When Ag2TiS3 in Cc is calculated with PBEsol (remark: doubtful), the me* is 1.12 m_0.